DFT results

hexagonal Au<sub>3</sub>Ag<sub>3</sub>Ga (10-10) [P6<sub>3</sub>/m, No. 176], 13.1 Å thick | GGA-PBEsol | mean NN distance: 2.670 Å | z<sub>max</sub> − z<sub>min</sub> of the slab's atomic positions: 11.97 Å | closest atom–atom distance: 2.454 Å